Calculated properties

r2SCAN run on Ti2Mo2Ni (I4/mmm) finished: electric field gradient (EFG) Vzz at titanium nuclei = 1.28 ×10²¹ V/m², η of the EFG at Ti = 0.00, magnitude of CQ(Ti) = 7.66 MHz, maximum titanium nuclear quadrupole resonance (NQR) frequency = 1.64 MHz, electric field gradient (EFG) Vzz at molybdenum nuclei = 2.21 ×10²¹ V/m², η of the EFG at Mo = 0.00
r2SCAN run on CaPd2Pt (R-3m) finished: electric field gradient (EFG) Vzz at palladium nuclei = -6.16 ×10²¹ V/m², η of the EFG at Pd = 0.39, magnitude of CQ(Pd) = 98.3 MHz, maximum palladium nuclear quadrupole resonance (NQR) frequency = 28.7 MHz
r²SCAN+rVV10 run on UH4C8O6 (P-1) finished: electric field gradient (EFG) Vzz at uranium nuclei = 101 ×10²¹ V/m², η of the EFG at U = 0.11
r2SCAN run on Y2Ni15Zn2 intermetallic (R-3m) finished: electric field gradient (EFG) Vzz at yttrium nuclei = 5.09 ×10²¹ V/m², η of the EFG at Y = 0.00, electric field gradient (EFG) Vzz at zinc nuclei = 3.88 ×10²¹ V/m², η of the EFG at Zn = 0.00, magnitude of CQ(Zn) = 11.4 MHz, maximum zinc nuclear quadrupole resonance (NQR) frequency = 3.43 MHz
r2SCAN run on SrNiZrS3 (Cmcm) finished: electric field gradient (EFG) Vzz at strontium nuclei = 2.24 ×10²¹ V/m², η of the EFG at Sr = 0.65, magnitude of CQ(Sr) = 16.6 MHz, maximum strontium nuclear quadrupole resonance (NQR) frequency = 2.66 MHz, electric field gradient (EFG) Vzz at nickel nuclei = 1.55 ×10²¹ V/m², η of the EFG at Ni = 0.90
r2SCAN run on Mg12In3Bi intermetallic (P4/mmm) finished: electric field gradient (EFG) Vzz at bismuth nuclei = 5.32 ×10²¹ V/m², η of the EFG at Bi = 0.00, magnitude of CQ(Bi) = 54.3 MHz, maximum bismuth nuclear quadrupole resonance (NQR) frequency = 9.05 MHz
r2SCAN run on SrZn(AsO4)(OH) (P212121) finished: electric field gradient (EFG) Vzz at strontium nuclei = -5.04 ×10²¹ V/m², η of the EFG at Sr = 0.32, magnitude of CQ(Sr) = 37.1 MHz, maximum strontium nuclear quadrupole resonance (NQR) frequency = 6.14 MHz, electric field gradient (EFG) Vzz at zinc nuclei = -9.80 ×10²¹ V/m², η of the EFG at Zn = 0.29
r²SCAN+rVV10 run on USeI (Pmmn) finished: electric field gradient (EFG) Vzz at selenium nuclei = 0.47 ×10²¹ V/m², η of the EFG at Se = 0.89, electric field gradient (EFG) Vzz at iodine nuclei = -9.97 ×10²¹ V/m², η of the EFG at I = 0.29, magnitude of CQ(I) = 166 MHz, maximum iodine nuclear quadrupole resonance (NQR) frequency = 49.0 MHz
r2SCAN run on YRuP (yttrium ruthenium phosphide) (Pnma) finished: electric field gradient (EFG) Vzz at phosphorus nuclei = 1.51 ×10²¹ V/m², η of the EFG at P = 0.12
r²SCAN+rVV10 run on C19H15N2P (P-1) finished: electric field gradient (EFG) Vzz at phosphorus nuclei = -14.8 ×10²¹ V/m², η of the EFG at P = 0.51
r2SCAN run on Pd2InBi intermetallic (P4/mmm) finished: electric field gradient (EFG) Vzz at palladium nuclei = -2.25 ×10²¹ V/m², η of the EFG at Pd = 0.00, magnitude of CQ(Pd) = 36.0 MHz, maximum palladium nuclear quadrupole resonance (NQR) frequency = 10.8 MHz, electric field gradient (EFG) Vzz at indium nuclei = 5.89 ×10²¹ V/m², η of the EFG at In = 0.00
r²SCAN+U run on Ba3Ti2VO9 (barium titanium vanadium oxide) (C2/m) finished: electric field gradient (EFG) Vzz at titanium nuclei = 3.82 ×10²¹ V/m², η of the EFG at Ti = 0.04, magnitude of CQ(Ti) = 22.8 MHz, maximum titanium nuclear quadrupole resonance (NQR) frequency = 4.88 MHz, electric field gradient (EFG) Vzz at vanadium nuclei = -0.20 ×10²¹ V/m², η of the EFG at V = 0.24
r²SCAN+rVV10 run on Ba3Mg2Bi4 intermetallic (C2/m) finished: electric field gradient (EFG) Vzz at magnesium nuclei = -0.37 ×10²¹ V/m², η of the EFG at Mg = 0.49, magnitude of CQ(Mg) = 1.79 MHz, maximum magnesium nuclear quadrupole resonance (NQR) frequency = 0.515 MHz
r2SCAN run on Ti2V3Ru (R-3m) finished: electric field gradient (EFG) Vzz at titanium nuclei = -1.64 ×10²¹ V/m², η of the EFG at Ti = 0.00, magnitude of CQ(Ti) = 9.81 MHz, maximum titanium nuclear quadrupole resonance (NQR) frequency = 2.10 MHz, electric field gradient (EFG) Vzz at vanadium nuclei = 0.65 ×10²¹ V/m², η of the EFG at V = 0.57
r2SCAN run on Ga4Al2Sn intermetallic (P-1) finished: electric field gradient (EFG) Vzz at aluminum nuclei = -1.49 ×10²¹ V/m², η of the EFG at Al = 0.26, magnitude of CQ(Al) = 5.27 MHz, maximum aluminum nuclear quadrupole resonance (NQR) frequency = 1.56 MHz, electric field gradient (EFG) Vzz at tin nuclei = 10.2 ×10²¹ V/m², η of the EFG at Sn = 0.54
r2SCAN run on dittmarite-type KMgPO4·H2O finished: electric field gradient (EFG) Vzz at potassium nuclei = -1.57 ×10²¹ V/m², η of the EFG at K = 0.12, magnitude of CQ(K) = 2.28 MHz, maximum potassium nuclear quadrupole resonance (NQR) frequency = 1.15 MHz, electric field gradient (EFG) Vzz at magnesium nuclei = -0.43 ×10²¹ V/m², η of the EFG at Mg = 0.64